The Cr_B defect in boron nitride (BN) (No. 216) (q = -2, S = 5/2, approximately Td symmetry) was studied in HSE06, where its net unpaired spin on all boron atoms combined equals 0.69 electrons, its net unpaired spin on all chromium atoms combined equals 3.67 electrons and its net unpaired spin on all nitrogen atoms combined equals 0.64 electrons.